Calculated properties

* an O vacancy near the interface of GeO2 on Ge(110), 4.4 Å into the amorphous GeO2 from interface 1, at a site bonded to 2 Ge: hybrid DFT (HSE06) (remark: one site in one model) net spin moment (charge state +2) 0.00 μB, shortest distance across the vacancy, Ge-Ge (charge state +2) 5.48 Å
* a Ge vacancy with added 2 H near the interface of pseudomorphic Si0.5Ge0.5 on Si(001), 3.5 Å into the Si0.5Ge0.5 from interface 1: hybrid DFT (HSE06) (remark: one site in one model) net spin moment (charge state -1) 1 μB, largest Hirshfeld spin of one atom, on Ge (charge state -1) 0.19 μB
* O interstitial defect in the vicinity of the monoclinic HfO2(001)/a-SiO2 interface, 0.3 Å into the monoclinic HfO2 from interface 2, bonded to 2 Si at charge +2, bonded to 2 Si at charge -2: hybrid DFT (HSE06) (remark: one site in one model; the defect moves or rebonds away from this site; its depth differs with its charge) net spin moment (charge state +1) 1 μB, length of the O atom's shortest bond, to Si (charge state +1) 1.602 Å, intrinsic atomic orbital (IAO) charge of the O atom (charge state +1) -0.92 e, largest Hirshfeld spin of one atom, on O (charge state +1) 0.57 μB
* one N atom on free-standing monolayer 1H-WS2 with one S vacancy in the upper face, where it lands from above: HSE06-D3(BJ) on r²SCAN+rVV10 geometries net spin moment 1 μB, theoretical gap between the filled and empty levels at Γ (in a periodic sheet of 80 atoms) 0.70 eV
* carbon vacancy close to the interface between a SiO2 overlayer and 4H-SiC(1-100), 3.8 Å into the 4H-SiC from interface 2, at a site bonded to 4 Si: hybrid DFT (HSE06) (remark: one site in one model) net spin moment (charge state -1) 1 μB, shortest distance across the vacancy, Si-Si (charge state -1) 2.51 Å, largest Hirshfeld spin of one atom, on Si (charge state -1) 0.22 μB
* H_i close to the Si(111)–SiO2 boundary, 0.8 Å into the amorphous SiO2 from interface 2, bonded to 1 O at charge +1, bonded to 1 Si at charge -1: hybrid DFT (HSE06) (remark: one site in one model) net spin moment (charge state +1) 0.00 μB, length of the H atom's shortest bond, to O (charge state +1) 0.973 Å, intrinsic atomic orbital (IAO) charge of the H atom (charge state +1) 0.44 e
* O vacancy with added Se near the amorphous SiO2/amorphous InGaZnO4 interface, 0.8 Å into the amorphous InGaZnO4 from interface 1: hybrid DFT (HSE06) (remark: one site in one model) net spin moment (charge state +3) 1 μB, length of the Se atom's shortest bond, to O (charge state +3) 1.744 Å, intrinsic atomic orbital (IAO) charge of the Se atom (charge state +3) 0.66 e, largest Hirshfeld spin of one atom, on Se (charge state +3) 0.62 μB
* near-interface oxygen vacancy in a-Y2O3/a-SiO2, 5.3 Å into the amorphous Y2O3 from interface 1, at a site bonded to 3 Y: hybrid DFT (HSE06) (remark: one site in one model) net spin moment (charge state +1) 1 μB, shortest distance across the vacancy, Y-Y (charge state +1) 3.59 Å, largest Hirshfeld spin of one atom, on Y (charge state +1) 0.26 μB
* O vacancy near the interface of HfO2/SiO2 on Si(001) (model 2), 4.6 Å into the amorphous HfO2 from interface 3, the second interface of SiO2 with HfO2, at a site bonded to 3 Hf: hybrid DFT (HSE06) (remark: one site in one model) net spin moment (charge state +1) 1 μB, shortest distance across the vacancy, Hf-Hf (charge state +1) 3.71 Å, largest Hirshfeld spin of one atom, on Hf (charge state +1) 0.58 μB
* gallium dangling bond back-bonded to three N atoms with an H atom added, near the interface of Si3N4 on GaN(1-100), 0.6 Å into the GaN from interface 1: hybrid DFT (HSE06) (remark: one site in one model) net spin moment (charge state 0) 0.00 μB
* interstitial O near the interface of SiO2 on Si0.5Ge0.5(001) strained to Si, 0.9 Å into the Si0.5Ge0.5 from interface 2, bonded to 1 Ge + 1 Si at charge 0, bonded to 2 Si at charge -2: hybrid DFT (HSE06) (remark: one site in one model; its rebonding leaves an atom further out short of a bond; its depth differs with its charge) net spin moment (charge state -2) 0.00 μB, length of the O atom's shortest bond, to Si (charge state -2) 1.676 Å, intrinsic atomic orbital (IAO) charge of the O atom (charge state -2) -0.95 e
* N replacing O near the interface of an amorphous Al2O3 layer on amorphous InGa3Zn2O8, 2.5 Å into the amorphous InGa3Zn2O8 from interface 1, at a site bonded to 2 Ga + 2 Zn: hybrid DFT (HSE06) (remark: one site in one model) net spin moment (charge state +3) 2 μB, length of the N atom's shortest bond, to O (charge state +3) 1.212 Å, intrinsic atomic orbital (IAO) charge of the N atom (charge state +3) -0.22 e, largest Hirshfeld spin of one atom, on N (charge state +3) 0.91 μB
* interstitial O at the interfaces of SiO2 on both polar surfaces of Al0.25Ga0.75N, 2.4 Å into the Al0.25Ga0.75N from interface 2, the N face, (000-1), of Al0.25Ga0.75N against SiO2, bonded to 2 Al + 2 Ga at charge +2, bonded to 2 Al + 1 Ga at charge -2: hybrid DFT (HSE06) (remark: one site in one model; the defect moves or rebonds away from this site; its depth differs with its charge) net spin moment (charge state +1) 1 μB, length of the O atom's shortest bond, to Al (charge state +1) 1.830 Å, intrinsic atomic orbital (IAO) charge of the O atom (charge state +1) -0.83 e, largest Hirshfeld spin of one atom, on N (charge state +1) 0.57 μB
* an O vacancy near the interface of HfO2 on GaN(0001), 3.9 Å into the amorphous HfO2 from interface 2, the N face, (000-1), of GaN against HfO2, at a site bonded to 4 Hf: hybrid DFT (HSE06) (remark: one site in one model) net spin moment (charge state 0) 0.00 μB, shortest distance across the vacancy, Hf-Hf (charge state 0) 3.28 Å
* single hydrogen atom on a suspended single-layer 1H-WSe2 membrane with one selenium atom missing from its upper side, at the transition state for passing through: HSE06-D3(BJ) on r²SCAN+rVV10 geometries (remark: the highest hop lies on one face, not in the crossing) net spin moment 1 μB, size of the largest atomic moment that opposes the main one (in its PAW sphere) 0.09 μB, size of the largest atomic moment (in its PAW sphere) 0.48 μB, theoretical gap between the filled and empty levels at Γ (in a periodic sheet of 80 atoms) 1.04 eV
* interstitial hydrogen close to the interface between pseudomorphic In0.5Ga0.5As and InP(001), 8.9 Å into the In0.5Ga0.5As from interface 1, bonded to 1 As at charge +1, bonded to 1 Ga at charge -1: hybrid DFT (HSE06) (remark: one site in one model) net spin moment (charge state -1) 0.00 μB, length of the H atom's shortest bond, to Ga (charge state -1) 1.645 Å, intrinsic atomic orbital (IAO) charge of the H atom (charge state -1) -0.18 e
* near-interface W vacancy in the amorphous HfO2/monolayer WS2 stack, 3.1 Å into the monolayer WS2 from interface 2, at a site bonded to 6 S: HSE06+D3(BJ) (remark: one site in one model) net spin moment (charge state 0) 0.00 μB, shortest distance across the vacancy, S-S (charge state 0) 3.09 Å
* N_2O≡Si• dangling bond with added F, near the Si2N2O/Si(001) interface, 3.5 Å into the amorphous Si2N2O from interface 1: hybrid DFT (HSE06) (remark: one site in one model) net spin moment (charge state 0) 0.00 μB, length of the F atom's shortest bond, to Si (charge state 0) 1.563 Å, intrinsic atomic orbital (IAO) charge of the F atom (charge state 0) -0.52 e
* O vacancy with added N near the amorphous ZrO2/amorphous Al2O3 interface, 0.1 Å into the amorphous Al2O3 from interface 1: hybrid DFT (HSE06) (remark: one site in one model; the defect moves or rebonds away from this site; its depth differs with its charge) net spin moment (charge state +5) 0.00 μB, length of the N atom's shortest bond, to O (charge state +5) 1.192 Å, intrinsic atomic orbital (IAO) charge of the N atom (charge state +5) 0.36 e
* O vacancy near the interface of amorphous HfO2 on monolayer WSe2, 2.5 Å into the amorphous HfO2 from interface 1, at a site bonded to 3 Hf: HSE06+D3(BJ) (remark: one site in one model) net spin moment (charge state 0) 0.00 μB, shortest distance across the vacancy, Hf-Hf (charge state 0) 3.19 Å
* near-interface Se vacancy in the amorphous Al2O3/monolayer WSe2 stack, 1.6 Å into the monolayer WSe2 from interface 1, at a site bonded to 3 W: HSE06+D3(BJ) (remark: one site in one model) net spin moment (charge state 0) 0.00 μB, shortest distance across the vacancy, W-W (charge state 0) 3.08 Å
* O vacancy near the a-Al2O3/c-In2O3(001) (bixbyite) interface, 1.1 Å into the amorphous Al2O3 from interface 2, at a site bonded to 3 Al + 1 In: hybrid DFT (HSE06) (remark: one site in one model) net spin moment (charge state 0) 0.00 μB, shortest distance across the vacancy, Al-In (charge state 0) 3.18 Å
* H interstitial near the interface between HfO2/SiO2 and Si0.75Ge0.25(001) strained to Si, 1.3 Å into the amorphous SiO2 from interface 1, the upper (001) face of Si0.75Ge0.25 against SiO2, bonded to 1 Si at charge +1, bonded to 1 Si at charge -1: hybrid DFT (HSE06) (remark: one site in one model; its rebonding leaves an atom further out short of a bond) net spin moment (charge state +1) 0.00 μB, length of the H atom's shortest bond, to Si (charge state +1) 1.474 Å, intrinsic atomic orbital (IAO) charge of the H atom (charge state +1) -0.14 e
* Ga replacing Al near the interface of an amorphous Al2O3 layer on amorphous In3GaZn2O8, 0.3 Å into the amorphous In3GaZn2O8 from interface 1, at a site bonded to 5 O: hybrid DFT (HSE06) (remark: one site in one model) net spin moment (charge state 0) 0.00 μB, length of the Ga atom's shortest bond, to O (charge state 0) 1.820 Å, intrinsic atomic orbital (IAO) charge of the Ga atom (charge state 0) 1.10 e
* one Al adatom on unsupported puckered single-layer GeSe: hybrid DFT (HSE06) (remark: the same atoms are lower as another defect; such sites, shapes and spins missed their lab check) net spin moment (charge +1) 0.0 μB, distance from the Al atom to its nearest neighbour, Ge (charge +1) 2.69 Å, height of the Al atom above the sheet's outer atomic plane (charge +1) 1.64 Å, Bader charge of the Al atom (charge +1) 0.84 e, net spin moment (charge 0) 1 μB, distance from the Al atom to its nearest neighbour, Se (charge 0) 2.46 Å
* an O vacancy with added Cl near the interface of SiO2 on Si3N4, 0.2 Å into the amorphous Si3N4 from interface 1: hybrid DFT (HSE06) (remark: one site in one model; the defect moves or rebonds away from this site) net spin moment (charge state -1) 0.00 μB, length of the Cl atom's shortest bond, to Si (charge state -1) 2.032 Å, intrinsic atomic orbital (IAO) charge of the Cl atom (charge state -1) -0.28 e
* Ru on Mo's site beside an adatom of H in free-standing monolayer 2H-MoS2: hybrid DFT (HSE06) (remark: such sites, shapes and spins missed their lab check) net spin moment (charge -1) 0.0 μB, distance from the Ru atom to its nearest neighbour, S (charge -1) 2.26 Å, Bader charge of the Ru atom (charge -1) 0.48 e, distance from the H atom to its nearest neighbour, S (charge -1) 1.36 Å, height of the H atom above the sheet's outer atomic plane (charge -1) 1.09 Å, Bader charge of the H atom (charge -1) -0.03 e
* one N atom on free-standing monolayer 1H-MoS2 with two S vacancies, one in each face and as close as they can be, at the transition state for passing through: RPBE-D3(0) on r²SCAN+rVV10 geometries (remark: bonds of the sheet break open) net spin moment 1 μB
* N on O's site with added H near the interface of amorphous Al2O3 on amorphous InGaZnO4, 2.7 Å into the amorphous Al2O3 from interface 1: hybrid DFT (HSE06) (remark: one site in one model; the passivant doesn't stay bonded at the defect) net spin moment (charge state +3) 1 μB, largest Hirshfeld spin of one atom, on N (charge state +3) 0.62 μB
* N vacancy plus O close to the interface between Si3N4 and a polar face of Al0.25Ga0.75N, 1.4 Å into the amorphous Si3N4 from interface 2, the N face, (000-1), of Al0.25Ga0.75N against Si3N4: hybrid DFT (HSE06) (remark: one site in one model) net spin moment (charge state -1) 0.00 μB, length of the O atom's shortest bond, to Si (charge state -1) 1.616 Å, intrinsic atomic orbital (IAO) charge of the O atom (charge state -1) -0.90 e
* an O vacancy with added F near the interface of amorphous Al2O3 on amorphous SiO2, 0.5 Å into the amorphous SiO2 from interface 1: hybrid DFT (HSE06) (remark: one site in one model) net spin moment (charge state 0) 1 μB, length of the F atom's shortest bond, to Si (charge state 0) 1.591 Å, intrinsic atomic orbital (IAO) charge of the F atom (charge state 0) -0.47 e, largest Hirshfeld spin of one atom, on Al (charge state 0) 0.28 μB
* Si on Sn's site in free-standing monolayer SnS (puckered): hybrid DFT (HSE06) (remark: the same atoms are lower as another defect; such sites, shapes and spins missed their lab check) net spin moment (charge -2) 0.0 μB, distance from the Si atom to its nearest neighbour, S (charge -2) 2.12 Å, Bader charge of the Si atom (charge -2) 1.69 e